Simulation summary

| compound | symmetry | case | functional | remark | result |
|---|---|---|---|---|---|
| cubic W2MnRu | Fm-3m, cubic | - | DFT (LDA) | - | DOS near EF (about ±0.2 eV) 1.527 states/eV per atom; spin polarisation of the electronic states near the Fermi level 40.52 %; largest local spin magnetic moment μ_spin 0.900 μ_B |
| tetragonal ordered Ta0.5Nb0.5Au | P4/mmm, tetragonal | - | TPSS | doubtful | DOS near EF (about ±0.2 eV) 0.756 states/eV per atom; average vF 4.407 10⁵ m/s |
| orthorhombic LaIn | Imma, orthorhombic | - | AM05 | - | DOS near EF (about ±0.2 eV) 0.546 states/eV per atom; average vF 4.581 10⁵ m/s |
| rhombohedral ordered Ba0.5Ca0.5 | R-3m, rhombohedral | - | DFT-PBEsol | - | DOS near EF (about ±0.2 eV) 1.417 states/eV per atom; average vF 2.814 10⁵ m/s; direction-averaged Drude plasma frequency 2.763 eV; intraband plasma energy for polarisation parallel to the basal plane 2.840 eV; c-axis Drude plasma frequency 2.602 eV; ρ0λ averaged over transport directions 22.17 10⁻¹⁶ Ω m² |
| Ru2Ni | P-3m1 | +0.8% biaxial strain in the (0001) plane | HISS | - | DOS near EF (about ±0.2 eV) 0.889 states/eV per atom; average vF 5.452 10⁵ m/s |
| rhombohedral ordered InP0.75As0.25 | R-3m, rhombohedral | - | DFT-r2SCAN | - | DOS near EF (about ±0.2 eV) 0.475 states/eV per atom; G_VRH 38.48 GPa; VRH-averaged elastic modulus E 99.63 GPa; C11 130.6 GPa; C12 53.99 GPa; C13 58.85 GPa |
| GaBNSb | P3m1 | +3.6% biaxial strain in the (0001) plane | DFT-r2SCAN | - | DOS near EF (about ±0.2 eV) 0.128 states/eV per atom; direction-averaged Drude plasma frequency 2.603 eV; intraband plasma energy for polarisation parallel to the basal plane 2.933 eV; ρ0λ averaged over transport directions 42.04 10⁻¹⁶ Ω m²; ρ0λ within the basal plane 33.34 10⁻¹⁶ Ω m²; strain energy 31.55 meV per atom |
| hexagonal LaPtCu4 | P-6m2, hexagonal | - | DFT-PBEsol | - | DOS near EF (about ±0.2 eV) 0.466 states/eV per atom; G_VRH 43.22 GPa; VRH-averaged elastic modulus E 116.9 GPa; C11 188.3 GPa; C12 103.2 GPa; C13 96.54 GPa |
| hexagonal PtPd3 | P-6m2, hexagonal | with the lattice vectors of PtAu3 | rSCAN | - | DOS near EF (about ±0.2 eV) 2.398 states/eV per atom; average vF 2.251 10⁵ m/s |
| Y3InO | Pm-3m | on the lattice of Y3AlO | optB86b-vdW | - | DOS near EF (about ±0.2 eV) 0.540 states/eV per atom |
| Ti2GeO | R3m | - | r²SCAN+rVV10 | - | DOS near EF (about ±0.2 eV) 0.563 states/eV per atom; average vF 2.834 10⁵ m/s |
| tetragonal PdAuAgIn | I-4m2, tetragonal | - | DFT-HSE06 | - | DOS near EF (about ±0.2 eV) 0.302 states/eV per atom; average vF 12.18 10⁵ m/s |